Simulation summary

Compound	Case	Theory	Remark	Lowest phonon scattering resonance frequency (sharp or broad) from phase-shift analysis [THz]
4H-SiC	Fe replacing C (Fe(C)), 4H, quasi-cubic C site (k), defect charge +1, 1 unpaired electron, Fe relaxed away from the site, vacancy–interstitial-like	HSE06 (partly with r²SCAN force constants) + T-matrix	not checked against measurements; the defect's scattering is probably a little low; a charged defect's resonance can depend on the cell's size; leaves out scattering by the defect's spin or reorientation; from a small supercell, whose images affect the defect strongly	4.0